Calculated properties

Within SevenNet-l3i5 (machine-learned potential), AuRh2Co in I-4m2 is found to have an elastic constant C11 of 210.0 GPa, an elastic constant C12 of 225.8 GPa, an elastic constant C13 of 171.9 GPa, an elastic constant C33 of 283.4 GPa and an elastic constant C44 of 60.81 GPa. Within PBEsol, NaIF6 in R-3 (remark: doubtful: the cell is unstable against strain in DFT) is found to have an elastic constant C11 of 11.19 GPa, an elastic constant C12 of 28.66 GPa, an elastic constant C13 of 9.40 GPa, an elastic constant C33 of 21.48 GPa and an elastic constant C44 of 3.04 GPa. Within PET-OMat-S+D3(BJ) (machine-learned potential), AgBS2 in I-42d is found to have an elastic constant C11 of 143.8 GPa, an elastic constant C12 of 93.02 GPa, an elastic constant C13 of 83.63 GPa, an elastic constant C33 of 110.4 GPa, an elastic constant C44 of -277.3 GPa and a highest zone-centre vibration of the computed cell of 651.2 cm⁻¹. WHfSi2C4 in P3m1 was studied in PBEsol (remark: doubtful: the cell is unstable against strain in DFT), where its elastic constant C11 equals 326.4 GPa, its elastic constant C12 equals 108.5 GPa, its elastic constant C13 equals 134.3 GPa, its elastic constant C33 equals 405.6 GPa and its elastic constant C44 equals -18.97 GPa. Within LDA, NaRbO in F-43m (remark: doubtful: the cell is unstable against strain in DFT) is found to have an elastic constant C11 of 77.58 GPa, an elastic constant C12 of 20.21 GPa and an elastic constant C44 of -17.92 GPa. Within PET-OMat-S (machine-learned potential), MnPbCs2Br6 in P-3m1 is found to have an elastic constant C11 of 13.88 GPa, an elastic constant C12 of 5.84 GPa, an elastic constant C13 of 2.35 GPa, an elastic constant C33 of 30.45 GPa and an elastic constant C44 of -0.66 GPa. In2B6N5P3 in P3m1 was studied in PET-OMat-S (machine-learned potential), where its elastic constant C11 equals 139.1 GPa, its elastic constant C12 equals 230.5 GPa, its elastic constant C13 equals 71.96 GPa, its elastic constant C33 equals 498.9 GPa and its elastic constant C44 equals 61.35 GPa. AuSbSe2 in R-3m was studied in PET-OMAD-S (machine-learned potential), where its elastic constant C11 equals 37.96 GPa, its elastic constant C12 equals 30.18 GPa, its elastic constant C13 equals 50.88 GPa, its elastic constant C33 equals 134.4 GPa and its elastic constant C44 equals 1.41 GPa.